[LDA] Pb₄Se₃S (space group Pm3̄m): volume = 26.4 A^3/atom
[LDA] YPbPS (space group P4/mmm), neutral S interstitial, 32-atom cell: DOS near EF (about ±0.4 eV) = 0.082 states/eV per atom
[r2SCAN+D4] alpha-MgH2 (space group P42/mnm), (001) surface, 4.5 Å film (remark: doubtful: it includes the strain energy of another functional's geometry): surface formation energy = 0.94 J m⁻²
[PBEsol] Cs₆OBrCl₃ (space group R3̄c) (remark: doubtful): orientationally averaged effective hole mass (harmonic average) = 5.289 m_e